Computed values

Calculations on AuKTe in No. 51 with r2SCAN meta-GGA yield a density ρ of 5.90 g/cm3, an E_compound − E_competing phases of -48 meV per atom and an atomisation energy per atom of 2.95 eV/atom. With r2SCAN meta-GGA, we obtain for skutterudite CoP3 a density ρ of 4.44 g/cm3, an E_compound − E_competing phases of -122 meV per atom, an atomisation energy per atom of 4.23 eV/atom and a density of states at the Fermi energy of 0.01 per eV per atom. As measured, it has a density of 4.407 g/cm³ (x-ray).